Computed values

Calculations on Ni2Co4Al3 (space group P-3m1) with PBEsol+DMFT yield a largest lasting moment of a d shell in the paramagnet of 0.598 μB, a largest instantaneous moment of a d shell of 1.479 μB and a mass enhancement of the quasiparticles of 2.033.
Calculations on LaCr₂Si₂ (space group I4/mmm) (+1.6% uniaxial strain along [110], other dimensions held) with PBEsol+DMFT yield a largest lasting moment of a d shell in the paramagnet of 2.586 μB and a largest instantaneous moment of a d shell of 3.128 μB.
Calculations on SrCuTeO₆ (space group P3̄1c) (+0.8% biaxial strain in the (0001) plane) with PBEsol+DMFT yield a largest lasting moment of a d shell in the paramagnet of 0.270 μB, a largest instantaneous moment of a d shell of 0.981 μB and a mass enhancement of the quasiparticles of 1.277.
Calculations on mu-W₆Fe₇ with PBEsol+DMFT yield a largest lasting moment of a d shell in the paramagnet of 0.599 μB, a largest instantaneous moment of a d shell of 1.910 μB and a mass enhancement of the quasiparticles of 1.603.
Calculations on TaWMo2Co12 (space group P-6m2) (+1% biaxial strain in the (0001) plane) with PBEsol+DMFT yield a largest lasting moment of a d shell in the paramagnet of 0.247 μB, a largest instantaneous moment of a d shell of 1.776 μB and a mass enhancement of the quasiparticles of 1.553.
With PBEsol+DMFT, we obtain for Co₄Ag₃ (space group I4/mmm) a largest lasting moment of a d shell in the paramagnet of 1.115 μB, a largest instantaneous moment of a d shell of 1.698 μB and a mass enhancement of the quasiparticles of 3.449.
With PBEsol+DMFT, we obtain for MnLi₃Zn₄ (space group P4/mmm) (on the lattice of MnAg3Zn4) a largest lasting moment of a d shell in the paramagnet of 2.860 μB and a largest instantaneous moment of a d shell of 3.143 μB.
With PBEsol+DMFT, we obtain for FeCoNi₂ (space group I4/mmm) (-1.2% biaxial strain in the (001) plane) a largest lasting moment of a d shell in the paramagnet of 2.273 μB and a largest instantaneous moment of a d shell of 2.603 μB.
Calculations on Ti₆O (space group P3̄1c) (-1% biaxial strain in the (0001) plane) with PBEsol+DMFT yield a largest lasting moment of a d shell in the paramagnet of 0.114 μB, a largest instantaneous moment of a d shell of 1.649 μB and a mass enhancement of the quasiparticles of 1.239.
Calculations on CoPS (space group P2₁/c) with PBEsol+DMFT yield a largest lasting moment of a d shell in the paramagnet of 0.050 μB and a largest instantaneous moment of a d shell of 1.303 μB.
Calculations on HfMn₂Hg₃ (space group P4/mmm) with PBEsol+DMFT yield a largest lasting moment of a d shell in the paramagnet of 3.583 μB and a largest instantaneous moment of a d shell of 3.689 μB.
With PBEsol+DMFT, we obtain for Pb₃Ni₂S₅ (space group Cmmm) a largest lasting moment of a d shell in the paramagnet of 0.145 μB, a largest instantaneous moment of a d shell of 0.935 μB and a mass enhancement of the quasiparticles of 1.262.
With PBEsol+DMFT, we obtain for VP₄ (space group C2/c) a largest lasting moment of a d shell in the paramagnet of 0.597 μB, a largest instantaneous moment of a d shell of 1.962 μB and a mass enhancement of the quasiparticles of 1.603.
Calculations on Sc₄CoCu₂Ga (space group R3̄m) with PBEsol+DMFT yield a largest lasting moment of a d shell in the paramagnet of 0.119 μB, a largest instantaneous moment of a d shell of 1.430 μB and a mass enhancement of the quasiparticles of 1.048.
Calculations on Mn5GaAl4 (space group P4/mmm) with PBEsol+DMFT yield a largest lasting moment of a d shell in the paramagnet of 2.608 μB and a largest instantaneous moment of a d shell of 3.011 μB.
Calculations on ZrNbCr2Ge2 (space group P4mm) with PBEsol+DMFT yield a largest lasting moment of a d shell in the paramagnet of 1.063 μB, a largest instantaneous moment of a d shell of 2.252 μB and a mass enhancement of the quasiparticles of 1.841.
Calculations on NiAu₄ (space group I4/mmm) with PBEsol+DMFT yield a largest lasting moment of a d shell in the paramagnet of 0.363 μB, a largest instantaneous moment of a d shell of 1.007 μB and a mass enhancement of the quasiparticles of 1.861.
With PBEsol+DMFT, we obtain for Sc₄AgNi₂Zn (space group R3̄m) a largest lasting moment of a d shell in the paramagnet of 0.080 μB, a largest instantaneous moment of a d shell of 1.018 μB and a mass enhancement of the quasiparticles of 1.113.
With PBEsol+DMFT, we obtain for CoAu₃ (space group I4/mmm) (remark: not the ground state) a largest lasting moment of a d shell in the paramagnet of 1.833 μB and a largest instantaneous moment of a d shell of 1.937 μB.
With PBEsol+DMFT, we obtain for VMo₂ (space group P3̄m1) a largest lasting moment of a d shell in the paramagnet of 0.135 μB, a largest instantaneous moment of a d shell of 1.850 μB and a mass enhancement of the quasiparticles of 1.159.
With PBEsol+DMFT, we obtain for ordered PbNb₀.₅Ta₀.₅O₃ (space group P4/mmm) (at 8 GPa) a largest lasting moment of a d shell in the paramagnet of 0.211 μB, a largest instantaneous moment of a d shell of 1.512 μB and a mass enhancement of the quasiparticles of 1.129.
Calculations on La₄NiPdN₄ (space group Cmmm) with PBEsol+DMFT yield a largest lasting moment of a d shell in the paramagnet of 0.006 μB, a largest instantaneous moment of a d shell of 0.782 μB and a mass enhancement of the quasiparticles of 1.010.
With PBEsol+DMFT, we obtain for W₂MoO₆ (space group P3̄1m) a largest lasting moment of a d shell in the paramagnet of 0.737 μB, a largest instantaneous moment of a d shell of 1.833 μB and a mass enhancement of the quasiparticles of 1.528.
With PBEsol+DMFT, we obtain for Co₄PtNi₃ (space group C2/m) a largest lasting moment of a d shell in the paramagnet of 1.037 μB, a largest instantaneous moment of a d shell of 1.696 μB and a mass enhancement of the quasiparticles of 2.362.
With PBEsol+DMFT, we obtain for KTi₂F₇ (space group Cmmm) a largest lasting moment of a d shell in the paramagnet of 0.979 μB and a largest instantaneous moment of a d shell of 1.206 μB.
Calculations on La₃LuCo₄Sn₂ (space group Amm2) (at 4.5 GPa) with PBEsol+DMFT yield a largest lasting moment of a d shell in the paramagnet of 0.391 μB, a largest instantaneous moment of a d shell of 1.457 μB and a mass enhancement of the quasiparticles of 1.546.
Calculations on BaSrCrSnO₆ (space group F4̄3m) (+1.5% biaxial strain in the (001) plane) with PBEsol+DMFT yield a largest lasting moment of a d shell in the paramagnet of 1.989 μB and a largest instantaneous moment of a d shell of 2.324 μB.
Calculations on Mg₃CrO₆ (space group R3) with PBEsol+DMFT yield a largest lasting moment of a d shell in the paramagnet of 0.018 μB and a largest instantaneous moment of a d shell of 1.710 μB.
Calculations on CoAgAu₅ (space group R3m) with PBEsol+DMFT yield a largest lasting moment of a d shell in the paramagnet of 1.838 μB and a largest instantaneous moment of a d shell of 1.951 μB.
With PBEsol+DMFT, we obtain for CrN2 (space group P63/mmc) a largest lasting moment of a d shell in the paramagnet of 0.000 μB and a largest instantaneous moment of a d shell of 1.827 μB.
With PBEsol+DMFT, we obtain for H₄CoO₂F₂ (space group C2/m) a largest lasting moment of a d shell in the paramagnet of 2.910 μB and a largest instantaneous moment of a d shell of 2.925 μB.
Calculations on CaFeGe2 (space group Cmcm) with PBEsol+DMFT yield a largest lasting moment of a d shell in the paramagnet of 1.181 μB, a largest instantaneous moment of a d shell of 1.994 μB and a mass enhancement of the quasiparticles of 2.259.